Task: estimate the MACE-MPA-0 (machine-learned potential) result for CoPtSSe [P-6m2] (remark: not the ground state).
Answer: frequency of the lowest Γ-point optical mode (negative values denote imaginary frequencies) -65.36 cm⁻¹

Q: What does PET-OMat-S (machine-learned potential) give for ZrTa2Si6 [C222]?
A: The frequency of the lowest Γ-point optical mode (negative values denote imaginary frequencies) is 104.1 cm⁻¹.

Task: estimate the SevenNet-0 (machine-learned potential) result for ordered Si0.5Ge0.25Sn0.25 [P3m1] ((0001) plane strained biaxially by +1%).
Answer: frequency of the lowest Γ-point optical mode (negative values denote imaginary frequencies) 68.35 cm⁻¹

Task: estimate the PBEsol result for cadmium sulphide (CdS) [P6_3mc].
Answer: frequency of the lowest Γ-point optical mode (negative values denote imaginary frequencies) 20.36 cm⁻¹

Q: What does LDA give for rock-salt zirconium nitride ((001) plane strained biaxially by +3%)?
A: The frequency of the lowest Γ-point optical mode (negative values denote imaginary frequencies) is 432.0 cm⁻¹.

Q: What does LDA give for zinc silicon nitride (ZnSiN2) [R3m] (lattice fixed to that of ZnGeN2)?
A: The frequency of the lowest Γ-point optical mode (negative values denote imaginary frequencies) is 172.9 cm⁻¹.

As measured, unstrained Rb2SiF6 (Fm-3m) has a refractive index of 1.3534 (at 589 nm).
Task: estimate the PBEsol result for Rb2SiF6 [Fm-3m] (+1% uniaxial strain along [111], other dimensions held).
Answer: frequency of the lowest Γ-point optical mode (negative values denote imaginary frequencies) 61.44 cm⁻¹, average ε∞ 1.938, n∞ (orientational average) 1.392 and birefringence Δn (ne − no) 0.000

Q: What does PET-OMat-S (machine-learned potential) give for Hf4Al2CN [P-3m1]?
A: The frequency of the lowest Γ-point optical mode (negative values denote imaginary frequencies) is 51.11 cm⁻¹.

Task: estimate the PBEsol result for In3Ga2P3As2 [R3m] (at 4 GPa).
Answer: frequency of the lowest Γ-point optical mode (negative values denote imaginary frequencies) 33.72 cm⁻¹

Task: estimate the PET-OMat-S (machine-learned potential) result for BiCuSeO [P4/nmm].
Answer: frequency of the lowest Γ-point optical mode (negative values denote imaginary frequencies) 44.84 cm⁻¹

Task: estimate the PBEsol result for CuPt-ordered Ga2PAs [R3m] (+1.5% biaxial strain in the (11-20) plane, other dimensions held).
Answer: frequency of the lowest Γ-point optical mode (negative values denote imaginary frequencies) 69.72 cm⁻¹

Q: What does MACE-MPA-0 (machine-learned potential) give for Y2HfSiO7 [Cm]?
A: The frequency of the lowest Γ-point optical mode (negative values denote imaginary frequencies) is 89.55 cm⁻¹.

Q: What does r2SCAN+rVV10 give for 1T-titanium disulfide ((0001) plane strained biaxially by -1%)?
A: The frequency of the lowest Γ-point optical mode (negative values denote imaginary frequencies) is 161.6 cm⁻¹.

Q: What does PBE give for LiBiO3 [R-3c]?
A: The frequency of the lowest Γ-point optical mode (negative values denote imaginary frequencies) is -154.6 cm⁻¹.

Q: What does PBE+D3(BJ) give for 3R-molybdenum disulphide [R3m] (+2.25% (0001) biaxial strain, out-of-plane dimension fixed)?
A: The frequency of the lowest Γ-point optical mode (negative values denote imaginary frequencies) is 278.5 cm⁻¹.

Q: What does PET-OMAD-S (machine-learned potential) give for ordered PtGe0.25Si0.75 [Pmc2_1]?
A: The frequency of the lowest Γ-point optical mode (negative values denote imaginary frequencies) is 13.82 cm⁻¹.